Compound, Space group, Case, Theory, Remark, Result, observed
Ga₂NP, "P6̄m2, #187", -, DFT (LDA), -, mean atomic volume 19 A^3/atom, -
CsCl-type ruthenium monosilicide, "Pm3̄m, #221", -, DFT (PBEsol), doubtful, density of states within about 0.2 eV of the Fermi energy 0.136 states/eV per atom, -
Hf₂CaSnO₆, "Amm2, #38", -, DFT (r2SCAN), -, ΔEf -3.2 eV atom⁻¹, -
rock-salt NaBr, Fm-3m, -, DFT (PBE), -, ΔEf -1.6 eV atom⁻¹, formation enthalpy = -360 kJ/mol (298 K)
Ti₇ZrN₄, "Amm2, #38", "uniaxial ε_[001] = -3%, ε⊥ = 0", PET-MAD-S 1.6 (machine-learned potential), -, lowest zone-center optical phonon frequency (negative if imaginary) 121.6 cm^-1, -
AlGaIn₂Se₆, "P6̄m2, #187", -, MACE-MPA-0 (machine-learned potential), -, elastic stiffness constant C44 22.46 GPa, -
HgCdTe₂, "P3m1, #156", -, Stillinger-Weber (force field), without LO-TO splitting, maximum zone-center phonon frequency (no LO-TO splitting) 198 cm^-1, -
Ga4Al2P5Sb, Cm, +1.6% biaxial strain in the (010) plane, GFN1-xTB (tight binding), -, mean atomic volume 23 A^3/atom, -